Q: What does r²SCAN give for spinel CuCrTiS4 (Imma)?
A: The volume scaling exponent of the magnetic moment is 0.42 and the bulk modulus (K) is 97.0 GPa.

Task: estimate the r²SCAN result for RbRuF5 (C2/c).
Answer: electric field gradient Vzz at Rb -1.83 ×10²¹ V/m², η of the EFG at Rb 0.39, magnitude of the Rb quadrupole coupling constant 5.90 MHz, Rb NQR frequency ν_NQR (highest line) 3.02 MHz, electric field gradient Vzz at Ru -19.3 ×10²¹ V/m² and η of the EFG at Ru 0.56